DFT results

Formula, Case, Theory, Remark, ΔE_B(O 1s) relative to the average inside β-Ga2O3 [eV], Initial-state part of the O 1s shift (relative to the mean line inside the β-Ga2O3) [eV], Final-state (screening) part of the O 1s shift (relative to the mean line inside the β-Ga2O3) [eV]
amorphous Al2O3 film on a β-Ga2O3(-201) substrate, O atom (bonded to 4 Al at 1.78 to 2.10 Å; 3.2 Å into the amorphous Al2O3 from the interface) in a stack, PBEsol ΔSCF on HSE06 geometries, atoms' shifts narrowly missed their lab check; one small model of the interface; the glass has partly ordered; includes this model's interface dipole, 0.30, -0.56, 0.86